{"compound": "YHCl2", "space_group": "No. 194", "system": "-0.5% uniaxial strain along [1-100]", "method": "PET-MAD-S 1.6+D3(BJ) (machine-learned potential)", "E(ε) − E(0) [meV per atom]": 0.177, "σ (uniaxial, tension positive) [GPa]": -0.591}
{"compound": "Sn2Ni3CoY4", "space_group": "No. 8", "system": "-1.5% biaxial strain in the (010) plane, other dimensions held", "method": "PET-MAD-S 1.6 (machine-learned potential)", "E(ε) − E(0) [meV per atom]": 5.555, "average of the two in-plane principal stresses (tension taken as positive) [GPa]": -3.017}
{"compound": "Au5W", "space_group": "No. 189", "system": "+2.4% biaxial strain in the (0001) plane", "method": "PET-OMAD-S (machine-learned potential)", "E(ε) − E(0) [meV per atom]": 17.15, "average of the two in-plane principal stresses (tension taken as positive) [GPa]": 6.487}
{"compound": "In3Ga4P5As2", "space_group": "No. 160", "system": "+3% biaxial strain in the (0001) plane", "method": "DFT-r2SCAN", "E(ε) − E(0) [meV per atom]": 19.73, "average of the two in-plane principal stresses (tension taken as positive) [GPa]": 4.299}